Calculated properties

pair of neutral Nb and Pd atoms in vacuum, lowest electronic state found, relative to the separate atoms by scalar-relativistic Hartree-Fock (remark: not checked against measurements) → pair interaction energy at an interatomic distance of 2.2 Å 0.619 eV
pair of neutral Nb and Rh atoms in vacuum, lowest electronic state found, relative to the separate atoms by scalar-relativistic r²SCAN (remark: not checked against measurements) → pair interaction energy at an interatomic distance of 1.3 Å 37.00 eV, pair interaction energy at an interatomic distance of 1.4 Å 20.03 eV, pair interaction energy at an interatomic distance of 1.5 Å 9.587 eV, pair interaction energy at an interatomic distance of 1.6 Å 3.254 eV, pair interaction energy at an interatomic distance of 1.8 Å -2.557 eV, pair interaction energy at an interatomic distance of 2 Å -4.020 eV